Computed values

Formula; Symmetry; Case; Functional; Remark; Result
cubic Ti5SiN8; F-43m; (001)-plane biaxial strain: -2%; PET-MAD-S 1.6 (machine-learned potential); -; "elastic strain energy 11.31 meV/atom; mean in-plane stress (negative in compression) -8.924 GPa"
BaSrTi2O6; Fm-3m; +4.5% biaxial strain in the (001) plane; rigid-ion Morse (force field); -; "elastic strain energy 31.70 meV/atom; mean in-plane stress (negative in compression) 8.495 GPa"
zinc-blende GaN; F-43m; +2.4% uniaxial strain along [001], other dimensions held; DFT-LDA; -; "elastic strain energy 5.663 meV/atom; σ_uniaxial (tensile > 0) 6.684 GPa"
3C-SiC; F-43m; (001)-plane biaxial strain: +0.5%; EDIP (force field); -; "elastic strain energy 0.699 meV/atom; mean in-plane stress (negative in compression) 2.141 GPa"
hexagonal MgS; P6_3mc; (0001)-plane biaxial strain: -2.4%; PET-OMAD-S+D3(BJ) (machine-learned potential); -; "elastic strain energy 7.281 meV/atom; mean in-plane stress (negative in compression) -2.306 GPa"
orthorhombic W2C; Pbcn; [001] axis strained uniaxially by +1.6%; PET-MAD-S 1.6 (machine-learned potential); -; "elastic strain energy 2.394 meV/atom; σ_uniaxial (tensile > 0) 3.942 GPa"
WTi3O8; P2/m; +2.25% shear strain between [010] and [001]; GGA-PBEsol; -; "elastic strain energy 1.850 meV/atom; shear stress 2.477 GPa"
C; -; sheet, +0.5% uniaxial strain in its plane, at right angles to a shortest lattice vector; PW91; doubtful: the k-mesh, or the interpolation on it, may be too coarse; "elastic strain energy 0.251 meV/atom; in-plane uniaxial stress (+ tensile, − compressive) 1.200 N/m"
rhombohedral Sc3InN4; R-3m; uniaxially strained by +1.5% along [1-100], zero transverse strain; CHGNet 0.3.0 (machine-learned potential); -; "elastic strain energy 2.121 meV/atom; σ_uniaxial (tensile > 0) 3.899 GPa"
monoclinic Pb3SSe2; C2/m; (001)-plane biaxial strain: +1.2%; GGA-PBEsol; doubtful: it relaxed to a cell whose proportions differ from the given one's by over 8%; "elastic strain energy 1.978 meV/atom; mean in-plane stress (negative in compression) 0.918 GPa"
Pb2TiSnO6; P4mm; +2.4% biaxial strain in the (110) plane; MACE-MPA-0 (machine-learned potential); -; "elastic strain energy 8.618 meV/atom; mean in-plane stress (negative in compression) 3.986 GPa"
Cd2Zn4S3Te3; Cm; +3% biaxial strain in the (001) plane, other dimensions held; MACE-MPA-0 (machine-learned potential); -; "elastic strain energy 14.16 meV/atom; mean in-plane stress (negative in compression) 2.653 GPa"
tetragonal BaSrHf2O6; P4/mmm; uniaxially strained by +1.6% along [100], zero transverse strain; GGA-PBEsol; -; "elastic strain energy 3.576 meV/atom; σ_uniaxial (tensile > 0) 5.271 GPa"
gamma-InSe; R3m; [11-20] axis strained uniaxially by +1.6%; optB86b-vdW; doubtful: it includes the strain energy of another functional's geometry; elastic strain energy 0.755 meV/atom
rhombohedral BiSbTe3; R3m; [1-100] axis strained uniaxially by +0.75%; PBE+D3(BJ); -; "elastic strain energy 0.259 meV/atom; σ_uniaxial (tensile > 0) 0.375 GPa"
rock-salt RbF; -; (110)-plane biaxial strain: -3%; PET-MAD-S 1.6 (machine-learned potential); -; "elastic strain energy 6.874 meV/atom; mean in-plane stress (negative in compression) -1.619 GPa"